Simulation summary

Q: What does DFT-r2SCAN give for a calcium–sulfur defect pair (Ca_Al–S_N) in w-aluminum nitride (charge 0, atom: Ca with 4 N at 2.17 to 2.52 Å and 1 S at 2.47 Å, part of the defect)?
A: The ground-state Bader charge of Ca is 1.36 e.

Q: What does DFT-r2SCAN give for Ca migration by the vacancy mechanism in Ni2Al3 [P-3m1] (on Al's site, paired with a vacancy of Al)?
A: The Bader charge of Ca in the lowest-energy configuration is 1.37 e, the m_Ca, lowest-energy state is 0 μB, the defect-induced volume change upon relaxation, lowest-energy state is 1.0 Å^3, the d_min(Ca-Ni) in the lowest-energy configuration is 2.66 Å and the d_min(Ca-Al) in the lowest-energy configuration is 3.11 Å.